First-principles data

Q: What does r2SCAN give for FrLuS₂(112̄0) surface [P6₃/mmc, no. 194] (9.9 Å film)?
A: The VBM depth below vacuum is 4.00 eV.

Q: What does vdW-DF give for PtRu₆(100) surface [C2/m, no. 12] (13.3 Å film)?
A: The work function Φ is 4.44 eV.